Calculated properties

* polar orthorhombic (Pca21) HfO2 with Al on 6.25% of the cation sites, compensating vacancies on 1.56% of the O sites and uncompensated vacancies on 1.56% of the O sites, stress-free, one quasi-random Hf30Al2O62 cell: HSE06 (remark: not checked against measurements) calculated band gap (counting any defect levels) 2.50 eV
* rutile-structured TiO2 with Ti-site Zr substitution (1 in 8 f.u.), (101) thin film commensurately strained to RuO2, film space group P-1: HSE06 on r2SCAN+rVV10 geometries (remark: not checked against measurements; for one orientation of the dopants) calculated band gap 3.54 eV
* cubic rocksalt (B1) AlN with lithium and titanium substituting 4.17% and 8.33% of the cations, respectively, zero stress, one Al42Ti4Li2N48 special quasirandom structure (SQS): PBEsol (remark: the same calculation in HSE06 missed its lab check) calculated band gap (counting any defect levels) 1.04 eV
* perovskite-type SrTiO3, (110) film, +3% epitaxial strain, Cc phase: HSE06 on r2SCAN+rVV10 geometries (remark: not checked against measurements) calculated band gap 3.75 eV
* (10-10)-oriented 180° domain wall in ZnSe with the wurtzite structure, zigzag inversion domain boundary of IDB* type, (0001) biaxial strain of +3%: HSE06 on r2SCAN+rVV10 geometries (remark: not checked against measurements; small changes of the gap are unreliable) calculated band gap (of a single domain, on the supercell's k-mesh) 2.14 eV, calculated band gap (with the walls, on the supercell's k-mesh) 2.12 eV, valence band edge relative to a single domain's 0.03 eV, conduction band edge relative to a single domain's 0.01 eV
* vacancy-compensated Ca-doped wurtzite AlN (Ca on 18.8% of cation sites, vacancies on 6.25% of N sites), zero stress, one Al39Ca9N45 special quasirandom structure (SQS): r2SCAN+rVV10 (remark: the same calculation in HSE06 missed its lab check) calculated band gap (counting any defect levels) 1.00 eV
* HfO2 (polar orthorhombic, No. 29) doped with Ga and Ta on 12.5% and 12.5% of the cation sites respectively, stress-free, one Hf24Ga4Ta4O64 SQS, homogeneous ferroelectric reversal along the tetragonal-mediated path: HSE06 on r2SCAN+rVV10 geometries (remark: the tetragonal structure is distorted) calculated band gap (at the transition state) 5.45 eV
* P21/c phase of HfO2, ε_xx = ε_yy = -1% referred to the polar phase's (001) plane, this phase's own lowest-energy orientation: LDA (remark: not checked against measurements) calculated band gap 4.00 eV
* wurtzite GaN containing 8.33 at.% lanthanum relative to total cations, (0001) epitaxial film, -3% biaxial strain, alloy modeled by one Ga44La4N48 SQS: r2SCAN (remark: the same calculation in HSE06 missed its lab check) calculated band gap (counting any defect levels) 1.98 eV
* wurtzite GaN:Ti with 12.5% cation-site substitution and 4.17% of cation sites vacant for charge compensation, zero stress, one Ga40Ti6N48 special quasirandom structure (SQS): PBEsol (remark: the same calculation in HSE06 missed its lab check) calculated band gap (counting any defect levels) 1.47 eV
* vacancy-compensated B-doped Pca2₁ Hf0.5Zr0.5O2, B on 6.25% of cation sites and vacancies on 1.56% of O sites, unstressed, one Hf15Zr15B2O63 SQS, uniform polarization inversion, SA-type oxygen displacement across the cation planes, Pbcm structure on the path: HSE06 on r2SCAN+rVV10 geometries calculated band gap (at the transition state) 4.85 eV
* wurtzite Al0.75Sc0.25N containing 8.33 at.% gallium relative to total cations, (0001) epitaxial film, +1% biaxial strain, alloy modeled by one Al32Sc12Ga4N48 SQS: HSE06 on r2SCAN+rVV10 geometries (remark: this method missed its lab check) calculated band gap (counting any defect levels) 4.61 eV
* anatase-type SnO2: G0W0@PBEsol on r2SCAN+rVV10 geometries (remark: not checked against measurements) calculated band gap 3.66 eV; vs experimental value: SnO2 (phase not stated): band gap 3.6 eV (bulk, approximate)
* Zr-doped monoclinic HfO2 (space group P21/c), 75% of cation sites, with the dopants filling adjacent cation planes one after another normal to the b axis of the polar phase, fully relaxed Zr24Hf8O64 supercell: HSE06 on r2SCAN+rVV10 geometries calculated band gap (counting any defect levels) 5.31 eV
* Zr-doped polar orthorhombic (Pca2_1) HfO2 with Zr on 50% of cation sites, the dopants filling adjacent cation planes normal to the polar phase's c axis in turn, mechanically free Hf16Zr16O64 cell, single-domain switching, spacer layers turning polar and polar layers nonpolar: HSE06 on r2SCAN+rVV10 geometries (remark: another path to the same state is lower) calculated band gap (at the transition state) 6.28 eV
* wurtzite GaN containing 16.7 at.% boron relative to total cations, (0001)-oriented film at +3% biaxial strain, single Ga40B8N48 special quasirandom structure, lowest unconstrained polarization-switching path found for 48 formula units: HSE06 on r2SCAN+rVV10 geometries calculated band gap (at the transition state) 2.46 eV